PBEsol gives CsCl-type rubidium bromide [#221] a directional harmonic mean hole mass ⟨1/mh*⟩⁻¹ of 1.078 m_e.
PBEsol predicts that AlGaO3 [#8] (1 + 1 superlattice) (remark: doubtful) has a directional harmonic mean hole mass ⟨1/mh*⟩⁻¹ of 2.982 m_e.
revTPSS gives Ti2PdPtGeSi [#25] (1 + 1 superlattice) a directional harmonic mean hole mass ⟨1/mh*⟩⁻¹ of 0.796 m_e.
revTPSS gives Ti2Pt2GeSi [#115] a directional harmonic mean hole mass ⟨1/mh*⟩⁻¹ of 0.714 m_e.
PBEsol gives CsAuO [#63] (remark: doubtful) a directional harmonic mean hole mass ⟨1/mh*⟩⁻¹ of 1.846 m_e.
PBE predicts that Ba2ZrTiO6 [#123] (1 + 1 superlattice) (remark: doubtful) has a directional harmonic mean hole mass ⟨1/mh*⟩⁻¹ of 1.274 m_e.
AM05 gives Rb2SnCdI6 [#83] a directional harmonic mean hole mass ⟨1/mh*⟩⁻¹ of 0.321 m_e.
PBE+D3(BJ) gives tungsten sulfide selenide [#164] (2 + 2 superlattice) a directional harmonic mean hole mass ⟨1/mh*⟩⁻¹ of 0.750 m_e and a maximum phonon frequency at Γ (simulation cell) of 420.9 cm-1.
PBE+D3 gives CaMgCd2Cl8 [#10] (1 + 1 superlattice) (remark: doubtful) a directional harmonic mean hole mass ⟨1/mh*⟩⁻¹ of 1.594 m_e.
PBEsol gives Sc2AlGaN4 [P2/m] (2 + 2 superlattice) a directional harmonic mean hole mass ⟨1/mh*⟩⁻¹ of 0.416 m_e.
revPBE predicts that cubic perovskite barium metatitanate (remark: doubtful) has a directional harmonic mean hole mass ⟨1/mh*⟩⁻¹ of 1.143 m_e.
PW91 gives 2H-copper scandium oxide [#194] (remark: doubtful) a directional harmonic mean hole mass ⟨1/mh*⟩⁻¹ of 1.960 m_e.
LDA gives NaLiTe [#129] a directional harmonic mean hole mass ⟨1/mh*⟩⁻¹ of 0.449 m_e.
WC predicts that SnTiSe4 [#82] has a directional harmonic mean hole mass ⟨1/mh*⟩⁻¹ of 0.691 m_e.
PBEsol+D3(BJ) gives strontium magnesium tetrafluoride [#123] a directional harmonic mean hole mass ⟨1/mh*⟩⁻¹ of 1.971 m_e.
GLLB-SC gives Sn2Ge2SSeTe2 [#6] (4 + 4 superlattice) a directional harmonic mean hole mass ⟨1/mh*⟩⁻¹ of 0.199 m_e.
r2SCAN predicts that HgPbMg2Se4 [#156] (1 + 1 superlattice) has a directional harmonic mean hole mass ⟨1/mh*⟩⁻¹ of 0.346 m_e.
revPBE gives CdMgZn2S4 [#156] a directional harmonic mean hole mass ⟨1/mh*⟩⁻¹ of 0.560 m_e.
PBE+D3(BJ) predicts that Al3PSb2 [Imm2] (remark: doubtful) has a directional harmonic mean hole mass ⟨1/mh*⟩⁻¹ of 0.222 m_e.
r2SCAN predicts that Hf2GeSiO8 [#82] (remark: doubtful) has a directional harmonic mean hole mass ⟨1/mh*⟩⁻¹ of 1.494 m_e.
revPBE predicts that AlGaP2 [#115] (3 + 3 superlattice) has a directional harmonic mean hole mass ⟨1/mh*⟩⁻¹ of 0.280 m_e.
PBEsol gives B4AsPSb2 [#160] (1 + 1 superlattice) a directional harmonic mean hole mass ⟨1/mh*⟩⁻¹ of 0.235 m_e.
PBEsol predicts that BaSrO4 [#123] (1 + 1 superlattice) has a directional harmonic mean hole mass ⟨1/mh*⟩⁻¹ of 2.598 m_e.
PBE gives MgZnSi2S6 [#1] (1 + 1 superlattice) a directional harmonic mean hole mass ⟨1/mh*⟩⁻¹ of 1.587 m_e.
PBEsol gives Li6O2BrCl [#123] (1 + 1 superlattice) (remark: doubtful) a directional harmonic mean hole mass ⟨1/mh*⟩⁻¹ of 1.102 m_e.
PBEsol predicts that Al3PSbAs [#25] (2 + 2 superlattice) has a directional harmonic mean hole mass ⟨1/mh*⟩⁻¹ of 0.468 m_e.
PBE+D3(BJ) predicts that ZnCdSeTe [#25] (1 + 1 superlattice) has a directional harmonic mean hole mass ⟨1/mh*⟩⁻¹ of 0.144 m_e.
WC gives Cd4S2TeSe [#6] (1 + 1 superlattice) (remark: doubtful: the gap is so narrow that the bands may be inverted) a directional harmonic mean hole mass ⟨1/mh*⟩⁻¹ of 0.145 m_e.
revTPSS gives Al2PBr [#31] a directional harmonic mean hole mass ⟨1/mh*⟩⁻¹ of 1.522 m_e.
PBE gives HgMgSeTe [#25] a directional harmonic mean hole mass ⟨1/mh*⟩⁻¹ of 0.134 m_e.
PBEsol gives Cs2Pb2Br3Cl3 [#166] (1 + 1 superlattice) a directional harmonic mean hole mass ⟨1/mh*⟩⁻¹ of 0.149 m_e.
LDA gives CsKSn2P2 [#156] (2 + 2 superlattice) a directional harmonic mean hole mass ⟨1/mh*⟩⁻¹ of 0.300 m_e.